{"formula": "ZrCa₆Se₈", "sg": "Fm3̄m, No. 225", "case": "pressurized to 4 GPa", "xc": "r²SCAN+D3(BJ)-ATM", "volume per atom [A^3/atom]": 25}